## Ge3 O2 Se4 (space group P1)
PBEsol results
hole effective mass (harmonic mean over directions): 1.043 m₀
Voigt–Reuss–Hill shear modulus: 18.05 GPa
Young's modulus (Voigt–Reuss–Hill average): 44.63 GPa
max. Γ phonon freq. (computed cell): 751.8 1/cm
alloy formation enthalpy from the P3121 parent compounds GeO2 and GeSe2: 62.41 meV atom⁻¹
Hill-averaged Poisson ratio: 0.236

## S2 Ti1 (space group R-3m), with the lattice vectors of HfS2
HSEsol results
theoretical min. direct gap: 1.229 eV

## Mg4 S1 Te3 (space group Cm)
PBEsol results
remark: without LO-TO splitting
highest phonon wavenumber at q = 0 (without LO–TO splitting): 326 1/cm

## CaZrHf2O7 (space group C2), +2% biaxial strain in the (001) plane
PBEsol results
volume per atom: 16 Å³ per atom

## MgBeZn2O4 (space group P3m1)
SevenNet-0 (machine-learned potential) results
minimum optical phonon frequency ω_min at the Γ point (imaginary modes negative): 72.83 1/cm

## Cr1 N1 Y2 (space group R-3m), ε_biax = +3% in the (0001) plane
r2SCAN results
density of electronic states g(E) within roughly 0.2 eV on either side of the Fermi level: 0.483 states/eV per atom
average Fermi velocity: 3.292 10⁵ m/s
spin polarization P close to the Fermi level: 11.38 %
maximum spin magnetic moment on a single atom: 4.179 Bohr magnetons
mean in-plane stress (negative in compression): 4.973 GPa

## Ba1 F1 La1 S2 (space group P4/nmm), ε_biax = +1% in the (100) plane
revPBE0 results
volume per atom: 27 Å³ per atom

## Ca3 Pb1 Pd6 Sn2 (space group C2/m)
PBEsol results
density ρ: 8.113 g/cm^3
⟨d_NN⟩: 2.752 angstrom
lattice parameter a: 7.976 angstrom
lattice constant b: 13.81 angstrom
c-axis length: 5.202 angstrom
angle β between the conventional lattice vectors a and c: 120.7 deg

## H4 Hf1 Zr1 (space group P4/mmm)
LDA results
density of electronic states g(E) within roughly 0.4 eV on either side of the Fermi level: 0.203 states/eV per atom
alloy formation enthalpy from the I4/mmm parent compounds ZrH2 and HfH2: -1.583 meV atom⁻¹

## Al2 Li2 Se3 Te1 (space group C2)
r2SCAN results
⟨d⟩ from the Al site to its 4 NNs: 2.454 angstrom

## Fr1 Ga1 O2 (space group I-42d)
HSE06 results
conduction-band effective mass: 0.27 m₀

## C3FN (space group P21/m)
rVV10 results
theoretical min. direct gap: 4.336 eV

## As1 Au4 Ca4 P3 (space group Imm2)
r2SCAN results
Debye temperature from elastic constants: 274.1 K

## Au1 Ir1 Sr4 (space group P4/mmm)
PBEsol results
remark: doubtful
direction-averaged ω_p: 1.624 eV
intraband plasma energy for polarisation parallel to the basal plane: 1.660 eV
Drude plasma frequency for light polarized along c: 1.548 eV
ρ_0λ averaged over transport directions: 84.06 10⁻¹⁶ Ω m²
(ρλ)_ab: 82.74 10⁻¹⁶ Ω m²
ρλ product along [001]: 86.82 10⁻¹⁶ Ω m²

## Au1 Ru1 (space group P4/nmm)
HISS results
bulk modulus B: 209 GPa

## AgInCl3Br (space group P1)
r2SCAN results
minimum optical phonon frequency ω_min at the Γ point (imaginary modes negative): 26.00 1/cm
average high-frequency dielectric constant: 2.989
directionally averaged long-wavelength refractive index: 1.729

## In1 La1 O3 (space group P63/mmc), under an applied pressure of 4 GPa
PBEsol results
minimum optical phonon frequency ω_min at the Γ point (imaginary modes negative): 69.40 1/cm

## FeIr3 (space group P4/mmm)
PBEsol+DMFT results
max. long-lived d moment (PM state): 0.786 Bohr magnetons
maximum instantaneous local moment of a d shell: 2.036 Bohr magnetons
ratio of the quasiparticle effective mass to the band mass: 1.399

## Mg5 O6 Zn1 (space group P4/mmm), +3% (001) biaxial strain, out-of-plane dimension fixed
PET-MAD-S 1.6 (machine-learned potential) results
E(ε) − E(0): 18.98 meV atom⁻¹
mean in-plane stress (negative in compression): 9.901 GPa

## MgCd3STe3 (space group Pm)
PBEsol results
remark: without LO-TO splitting
highest phonon wavenumber at q = 0 (without LO–TO splitting): 309 1/cm

## Ag2CaCl4 (space group C2/m)
r2SCAN results
remark: without LO-TO splitting
highest phonon wavenumber at q = 0 (without LO–TO splitting): 239 1/cm

## LiRhS2 (space group P-3m1)
PBEsol+SOC results
conduction-band effective mass: 0.60 m₀

## Ni1 Sr1 (space group P63/mmc)
PBEsol results
bulk modulus B: 46 GPa

## EuCu2Sn2 (space group C2/m), on the lattice of CaCu2Sn2
MACE-MPA-0 (machine-learned potential) results
remark: without LO-TO splitting
highest phonon wavenumber at q = 0 (without LO–TO splitting): 193 1/cm